Simulation summary

wurtzite AlN (space group P63mc), S on N's site next to a vacancy of Al, charge 0, spin 1, about Cs symmetry, nucleus: Al with 4 N at 1.88 to 1.89 Å, 1.89 Å from the atom with the most spin, mean of 2 alike by PBEsol on HSE06 geometries => quadrupole coupling constant CQ(²⁷Al) 3.84 MHz, N↑ − N↓ in the atom's Voronoi cell 0.005 electrons
alpha-Al2O3 (space group R-3c, No. 167), magnesium substitutional on aluminum adjacent to a carbon substitutional on aluminum (MgAl–CAl), charge +2, spin 1, about C1 symmetry, nucleus: Al with 6 O at 1.79 to 2.01 Å, 3.3 Å from the atom with the most spin by r2SCAN on HSE06 geometries => quadrupole coupling constant CQ(²⁷Al) -4.19 MHz, N↑ − N↓ in the atom's Voronoi cell -0.008 electrons